DFT results

crystal  space group  system  method  cell volume per atom [Å³/atom]
EuCo6Si6  Immm  -  PBE+U  12.6
Mg$_2$AuAg  Fm-3m  -1.5% (111) biaxial strain  DFT (LDA)  16.3
W2CrO9  Cmmm  -  PET-OMAD-S (machine-learned potential)  14.2
ScLuO$_3$  I4/mcm  -  DFT-PBEsol  12.8
EuZnP  P6$_3$/mmc  -  PBE+U  22.0
Al$_2$NP  P-4m2  -  PET-OMAD-S (machine-learned potential)  14.8
Zn$_2$SnGeO$_6$  R3  -0.75% (0001) biaxial strain  DFT-PBE  10.7
Si$_2$GeO$_6$  C222  -1% (010) biaxial strain  PBE+D3(BJ)  14.5
NbNiAl$_2$  I-4m2  -  DFT-PBE  14.8
YRh3C  Pm-3m  +3% uniaxial strain along [111]  DFT-PBE  14.7
Sc$_3$C$_2$Cl  P-3m1  -  DFT-PBEsol  14.6
Cs$_2$Tl$_2$BrCl$_5$  I4mm  ε_[100] = -3.6%, uniaxial  DFT-PBEsol  34.3